DFT results

When MoO2(acac)2 adsorbed on Mo(110) precovered with 4.6 O per nm² (1.75 nm² cell, acac: acetylacetonate) is calculated with r2SCAN+rVV10//rev-vdW-DF2 (remark: the same calculation in rev-vdW-DF2 missed its lab check on clean surfaces; an adsorbed state may be short-lived), the ΔΔE_ads vs. clean surface (positive = weaker binding) is 0.52 eV.
We ran RPBE//rev-vdW-DF2 on COOH adsorbed on Ru(10-15) in the presence of 1.8 preadsorbed ethylbenzene molecules per nm² (1.69 nm² cell, PhEt: ethylbenzene) (remark: the same calculation in rev-vdW-DF2 missed its lab check on clean surfaces; the clean surface's cell may differ in width) and found that its ΔΔE_ads vs. clean surface (positive = weaker binding) is -0.14 eV.
When Ni(dmap)2 adsorbed on Ni/Si-terminated NiSi(111) precovered with 2.6 Si per nm² (1.54 nm² cell, dmap: 1-dimethylamino-2-propoxide) is calculated with rev-vdW-DF2 (remark: this method missed its lab check on clean surfaces; an adsorbed state may be short-lived; the clean surface was searched harder than the layer; it binds differently on the clean surface), the ΔΔE_ads vs. clean surface (positive = weaker binding) is 2.87 eV.
When Al(CH3)3 adsorbed on Al-terminated Al3Ta(110) precovered with 8.6 CH3O per nm² (1.4 nm² cell) is calculated with r2SCAN+rVV10//rev-vdW-DF2 (remark: the same calculation in rev-vdW-DF2 missed its lab check on clean surfaces; an adsorbed state may be short-lived; the layer has a lower arrangement that the search missed; it binds differently on the clean surface), the ΔΔE_ads vs. clean surface (positive = weaker binding) is 0.88 eV.
We ran r2SCAN+rVV10//rev-vdW-DF2 on atomic H adsorbed on Si-terminated tetragonal MoSi2(112) precovered with 2.4 (CH3)3CN per nm² (1.65 nm² cell) (remark: the same calculation in rev-vdW-DF2 missed its lab check on clean surfaces; the clean surface's cell may differ in width) and found that its ΔΔE_ads vs. clean surface (positive = weaker binding) is -0.10 eV.
When (CH3)2NNH2 on EtCp-precovered Rh(111) (1.9 EtCp/nm²) (1.57 nm² cell) is calculated with RPBE//rev-vdW-DF2 (remark: the same calculation in rev-vdW-DF2 missed its lab check on clean surfaces; the clean surface's cell may differ in width), the ΔΔE_ads vs. clean surface (positive = weaker binding) is 0.37 eV.
We ran r2SCAN+rVV10//rev-vdW-DF2 on COOH on (211)-oriented iridium with a preadsorbed MeCp density of 1.6 × 10¹⁴ cm⁻² (1.82 nm² cell) (remark: the same calculation in rev-vdW-DF2 missed its lab check on clean surfaces; the clean surface's cell may differ in width) and found that its ΔΔE_ads vs. clean surface (positive = weaker binding) is -0.01 eV.
When TaI5/Si-terminated TaSi2(10-12) with an Cl precoverage of 7.9 nm⁻² (1.53 nm² cell) is calculated with rev-vdW-DF2 (remark: this method missed its lab check on clean surfaces; the surface itself rearranges; the layer rearranges into a lower form than its reference; an adsorbed state may be short-lived; may include a further rebuilding of the surface; the clean surface was searched harder than the layer; it binds differently on the clean surface), the ΔΔE_ads vs. clean surface (positive = weaker binding) is 2.27 eV.
When AlCl3 adsorbed on (110)-oriented, Al/Co-terminated CoAl after prior adsorption of 6.6 CO per nm² (0.91 nm² cell) is calculated with RPBE//rev-vdW-DF2 (remark: the same calculation in rev-vdW-DF2 missed its lab check on clean surfaces; the layer rearranges into a higher form than its reference, and a lower one may exist; an adsorbed state may be short-lived; it may split as it lands), the ΔΔE_ads vs. clean surface (positive = weaker binding) is 1.39 eV.
We ran r2SCAN+rVV10//rev-vdW-DF2 on HCl adsorbed on Co/Si-terminated CoSi(100) precovered with 15.4 H per nm² (1.17 nm² cell) (remark: the same calculation in rev-vdW-DF2 missed its lab check on clean surfaces; the slab's lower magnetic state isn't used; it binds differently on the clean surface) and found that its ΔΔE_ads vs. clean surface (positive = weaker binding) is 0.26 eV.
We ran RPBE//rev-vdW-DF2 on AlI3 adsorbed on (110)-oriented, Al/Ni-terminated NiAl after prior adsorption of 3.2 CH2CHCH2 per nm² (0.94 nm² cell) (remark: the same calculation in rev-vdW-DF2 missed its lab check on clean surfaces; the layer rearranges into a higher form than its reference, and a lower one may exist; it may split as it lands) and found that its ΔΔE_ads vs. clean surface (positive = weaker binding) is 1.16 eV.
When TiCl4(ads) on Al3Ti(110) (Al-term., 7.1 CH3/nm² preadsorbed) (1.4 nm² cell) is calculated with RPBE//rev-vdW-DF2 (remark: the same calculation in rev-vdW-DF2 missed its lab check on clean surfaces; the layer has a lower arrangement that the search missed; the layer is metastable; it binds differently on the clean surface), the ΔΔE_ads vs. clean surface (positive = weaker binding) is 1.22 eV.
When SiH3CH3 adsorbed on Ru/Si-terminated CsCl-type RuSi(110) precovered with 7.2 Cl per nm² (0.97 nm² cell) is calculated with RPBE//rev-vdW-DF2 (remark: the same calculation in rev-vdW-DF2 missed its lab check on clean surfaces; the layer rearranges into a higher form than its reference, and a lower one may exist; it may split as it lands), the ΔΔE_ads vs. clean surface (positive = weaker binding) is 1.15 eV.
When adsorbed SiH4 on the Si-terminated (110) surface of Mo3Si at a preadsorbed Si coverage of 8.9 atoms nm⁻² (1.35 nm² cell) is calculated with rev-vdW-DF2 (remark: this method missed its lab check on clean surfaces; it binds differently on the clean surface), the ΔΔE_ads vs. clean surface (positive = weaker binding) is 1.11 eV.
When atomic H adsorbed on Al-terminated RuAl(100) precovered with 1.9 chd per nm² (1.61 nm² cell, chd: 1,3-cyclohexadiene) is calculated with RPBE//rev-vdW-DF2 (remark: the same calculation in rev-vdW-DF2 missed its lab check on clean surfaces; the program warned about an electronic state; the clean surface's cell may differ in width), the ΔΔE_ads vs. clean surface (positive = weaker binding) is 0.11 eV.
When SiH3CH3/Si-terminated NbSi2(10-12) with an F precoverage of 16.3 nm⁻² (1.53 nm² cell) is calculated with optB88-vdW//rev-vdW-DF2 (remark: the same calculation in rev-vdW-DF2 missed its lab check on clean surfaces; the surface itself rearranges; it may split as it lands; the layer has a lower arrangement that the search missed; may include a further rebuilding of the surface; it binds differently on the clean surface), the ΔΔE_ads vs. clean surface (positive = weaker binding) is 0.29 eV.